WTiGeSi3 (P4/mmm) | r2SCAN meta-GGA | enthalpy of formation: -0.28 eV atom⁻¹
Al4GaPAs4 (R3m, no. 160) | r2SCAN meta-GGA | enthalpy of formation: -0.61 eV atom⁻¹
Zr3Rh2PdAl3 (P-62m, no. 189) | BLYP | enthalpy of formation: -0.88 eV atom⁻¹
V2MoRu (Fm-3m, no. 225) | WC | enthalpy of formation: -0.27 eV atom⁻¹
HfInTe2 (R-3m) | SevenNet-l3i5 (machine-learned potential) | enthalpy of formation: -0.52 eV atom⁻¹
ZrAuInSn (Pmmm) | PET-OMat-S (machine-learned potential) | enthalpy of formation: -0.39 eV atom⁻¹
Ta4Mo3Pt (Pmmm, no. 47) | SCAN+rVV10 | enthalpy of formation: -0.37 eV atom⁻¹
Sc2HfAu2 (P-3m1, no. 164) | r2SCAN meta-GGA | enthalpy of formation: -0.48 eV atom⁻¹
NaAu3ZrTe4 (P-43m, no. 215) | DFT (PBEsol) | enthalpy of formation: -0.42 eV atom⁻¹
AgGaSSe (R3m, no. 160) | r2SCAN+D3(BJ) | enthalpy of formation: -0.07 eV atom⁻¹
PbGe7 (P-4m2, no. 115) | DFT (PBEsol) | enthalpy of formation: 0.11 eV atom⁻¹
Na2Zn2PAs (P-6m2, no. 187) | vdW-DF3-opt1 | enthalpy of formation: -0.41 eV atom⁻¹